Task: estimate the rev-vdW-DF2//r²SCAN+rVV10 result for the etch step *Ga + *OH + HF(g) + HF(g) → *Ga-F + HF(g) + H2O(g) (HF turning OH into H2O, with a second HF as the proton's relay) on hydroxylated β-Ga₂O₃(010) with 5.8 terminal and 5.8 bridging OH per nm² (1.37 nm² cell) (remark: not checked against measurements; a better way to the gas may need less).
Answer: desorption energy of both gaseous products 1.90 eV